First-principles data

MgZn5O6 in P31m, (10-10) surface, 14.8 Å film; PBE; mean distance to the nearest neighbour 1.965 Å; distance between the film's outermost nuclei 13.19 Å; shortest distance between two atoms 1.881 Å
ordered GaTe<sub>0.5</sub>Se<sub>0.5</sub> in R3m, 2D sheet, 1 layer thick; PBE+D3(BJ); mean distance to the nearest neighbour 2.519 Å; height between the outermost atoms 4.919 Å; lattice constant a 3.933 Å
(100)-oriented GaInAlN<sub>3</sub> surface in C2/m, t<sub>film</sub> = 15.0 Å; PBEsol; mean distance to the nearest neighbour 2.039 Å; distance between the film's outermost nuclei 14.47 Å; shortest distance between two atoms 1.909 Å
(010)-oriented IrPt surface in Pmmn, t<sub>film</sub> = 7.7 Å; PBEsol; mean distance to the nearest neighbour 2.652 Å; distance between the film's outermost nuclei 5.769 Å; shortest distance between two atoms 2.613 Å